With r2SCAN, we obtain for an extra Na atom in amorphous Si4O5N2 (charge 0, mean over cells) (remark: a learned potential made the glass; charge or spin leaves the guest in some cells) a Bader charge of Na in the initial state of the migration of 0.91 e, a net spin moment at the initial site of the migration path of 1 μ_B, a d_min(Na–X), X = any atom, migration initial state of 2.32 Å and a deformation energy of the glass, initial site of the hop of 2.82 eV.
With r2SCAN+rVV10, we obtain for a single Na adatom on suspended graphene containing a triple vacancy (as adsorbed) a QB(Na) of 0.88 e, a Hirshfeld magnetic moment of Na of 0.00 μ_B, a net magnetic moment (spin) of 0.08 μ_B and a shortest Na–C interatomic distance of 2.37 Å.
With r2SCAN, we obtain for interstitial Na at the I1 stacking fault on (0001) in AlN in P63mc (charge +1) a Bader charge on Na at the most stable fault site of 0.78 e, a nearest-neighbour distance of Na at the lowest-energy site in the fault of 1.987 Å, a Bader charge on Na in the bulk-like region far from the fault of 0.76 e and a distance between Na and its closest neighboring atom, far from the fault of 2.097 Å.
Calculations on an isolated Na atom on suspended single-layer h-BN containing a V_B, strained 6% biaxially in tension (as adsorbed) with r2SCAN+rVV10 yield a QB(Na) of 0.89 e, a Hirshfeld magnetic moment of Na of 0.01 μ_B, a net magnetic moment (spin) of 2 μ_B and a shortest Na–N interatomic distance of 2.35 Å.
With r2SCAN+rVV10, we obtain for one Na atom on a substrate-free InSe single layer with an isolated Se vacancy in the uppermost Se plane (adsorbed from below) a QB(Na) of 0.89 e, a Hirshfeld magnetic moment of Na of 0.00 μ_B, a net magnetic moment (spin) of 1 μ_B and a shortest Na–Se interatomic distance of 2.87 Å.
With r2SCAN, we obtain for an extra Na atom in hydrogenated amorphous carbon (a-C:H) with 36% H (charge 0, mean over cells) (remark: the glass is a bond-switching model; charge or spin leaves the guest in some cells) a Bader charge of Na in the initial state of the migration of 0.88 e, a net spin moment at the initial site of the migration path of 1 μ_B, a d_min(Na–X), X = any atom, migration initial state of 2.35 Å and a deformation energy of the glass, initial site of the hop of 0.62 eV.